crystal, space group, case, method, remark, result
NiAuCu3In, P3m1, -, DFT-PBEsol, -, N(E) within ~0.2 eV of E_F 0.421 states/eV per atom
RhIn2, Fm-3m, -, DFT-HSE06, without LO-TO splitting, top zone-centre optical mode 163 1/cm
MnP-type MoAs, -, +2.25% shear strain between [001] and [010], SevenNet-l3i5 (machine-learned potential), -, energy difference ΔE with respect to the unstrained lattice 1.065 meV atom⁻¹; shear stress 0.931 GPa
CoNi7B4, Cmm2, -, DFT-PBEsol, -, theoretical band-gap energy 0.00 eV
CsHg, P-1, -, DFT (LDA), -, N(E) within ~0.2 eV of E_F 0.691 states/eV per atom
Cd6SnSiNF, F-43m, -, HISS, without LO-TO splitting, top zone-centre optical mode 373 1/cm
CaCdZnSi2, I-4m2, -, mBEEF, -, N(E) within ~0.2 eV of E_F 0.198 states/eV per atom
PdGeSe4, P2/m, +2% biaxial strain in the (100) plane, rev-vdW-DF2, -, N(E) within ~0.2 eV of E_F 0.322 states/eV per atom; energy difference ΔE with respect to the unstrained lattice 7.343 meV atom⁻¹; average in-plane stress (σ_xx + σ_yy)/2 (tensile > 0) 2.587 GPa
Pd8In, I4/mmm, -, DFT-HSE06, doubtful: it includes the strain energy of another functional's geometry, enthalpy of formation -0.31 eV per atom
PtFe2CoNi, P4mm, -, DFT-HSE06, -, total magnetic moment per atom 1.88 Bohr magnetons per atom
Rb2AgAuH6, I4/mmm, -, DFT-PBEsol, doubtful, conduction-band effective mass 0.36 m₀
Au2Ag6As, Immm, -, DFT-HSE06, -, cell volume per atom 17.7 Å3/atom
CdAl2HfO6, P-6m2, -, SevenNet-0 (machine-learned potential), -, enthalpy of formation -2.17 eV per atom
Zr4NiPd3Sb4, Fmm2, -, SOGGA11, -, theoretical band-gap energy 0.00 eV
FeTe, P6_3/mmc, -, MGGAC, -, total magnetic moment per atom 1.46 Bohr magnetons per atom
YNbN2, P3m1, P3m1 order with 25% unlike pairs, DFT-PBEsol, -, cell volume per atom 12.0 Å3/atom
Ge8SiC7, P3m1, +0.8% biaxial strain in the (0001) plane, GFN1-xTB (tight binding), doubtful: it relaxed to a cell whose proportions differ from the given one's by over 8%, N(E) within ~0.4 eV of E_F 0.254 states/eV per atom; energy difference ΔE with respect to the unstrained lattice 1.705 meV atom⁻¹; average in-plane stress (σ_xx + σ_yy)/2 (tensile > 0) 2.476 GPa
Hf2TiCrN4, Pmm2, +0.8% biaxial strain in the (100) plane, DFT-PBEsol, -, lattice parameter a 3.072 Å; b 4.429 Å; c-axis length 6.126 Å; calculated density 10.22 g cm⁻³; mean distance to the closest neighbouring atom 2.127 Å; shortest N nearest-neighbour distance 2.061 Å
MoSiC2, R3m, -, SevenNet-0 (machine-learned potential), -, enthalpy of formation 0.08 eV per atom
C18H12AgS12, P-1, -, rVV10, -, cell volume per atom 12.9 Å3/atom
Nb2VPt, P42/mmc, spins alternating (001) planes, HSEsol, -, cell volume per atom 16.0 Å3/atom
HfZr2Ti2O10, R3m, at 10 GPa, SevenNet-0 (machine-learned potential), -, cell volume per atom 10.1 Å3/atom
PtSn2Nb2S10, P-3m1, -, PBEsol+DMFT, -, largest local d moment surviving at long times in the paramagnet 0.241 μ_B; largest instantaneous d-electron local moment 1.687 μ_B; quasiparticle mass enhancement factor m*/m_b 1.173
NiAuIn4, P4/mmm, -, DFT (LDA), -, reflectance R at λ = 589 nm 67.16 %; index of refraction at 589 nm 3.129; k (589 nm) 4.589; index of refraction at 193 nm 0.756; k (193 nm) 1.725